bilayer of α-In2Se3 (fourfold side up) on α-In2Se3 (fourfold side down) midway between AbBcA BaCcB and AbBcA CbAaC stacking, sites lettered from the bottom, anions in capitals, doped by two symmetric gates, carriers at 300 K, atoms held fixed / DFT-LDA (remark: not checked against measurements) / electronic free energy relative to AbBcA BaCcB stacking with 3×10¹³ holes per cm² 25.59 meV per unit cell / electronic free energy relative to AbBcA BaCcB stacking with 1×10¹³ holes per cm² 25.40 meV per unit cell / electronic free energy relative to AbBcA BaCcB stacking with 0.3×10¹³ holes per cm² 25.27 meV per unit cell / electronic free energy relative to AbBcA BaCcB stacking with no carriers 25.21 meV per unit cell / electronic free energy relative to AbBcA BaCcB stacking with 0.3×10¹³ electrons per cm² 25.22 meV per unit cell / electronic free energy relative to AbBcA BaCcB stacking with 1×10¹³ electrons per cm² 25.18 meV per unit cell